DFT results

amorphous InGaZnO4 bearing 6.9 OH groups per square nanometer, In atom (in C5H8InO3; bonded to 3 O, and to 2 O of the surface) of the adsorbed product of the step O-In(acac)2* + H2O → O-In(OH)(acac)* + Hacac (earlier: In(acac)3 binds at O-H and loses acac as Hacac), adsorbate coverage of 0.86 per nm²; r2SCAN ΔSCF on r2SCAN+rVV10 geometries (remark: its lab check passed, but had no case like this; one small patch, and a learned potential made the glass; the surface is metastable, as it has a lower form; its calibration, in a metal, may not carry over; the product may have lower forms); core-level In 3d5/2 binding energy (from the vacuum level of the adsorbate-free surface, calibrated to one measured line) 449.63 eV
bare (111) slab of bixbyite-phase In2O3, surface In atom (bonded to 5 O, and to O of the adsorbate; 1.3 Å below the adsorbate-free surface's top heavy atom; one of 2 alike) beside reacted MoO2Cl2 (split into ClMoO2 (on In and O) and Cl (on In)), adsorbate coverage of 0.56 per nm²; r2SCAN ΔSCF on r2SCAN+rVV10 geometries (remark: its lab check passed, but had no case like this; its calibration, in a metal, may not carry over; other products may be lower); core-level In 3d5/2 binding energy (from the vacuum level of the adsorbate-free surface, calibrated to one measured line) 449.48 eV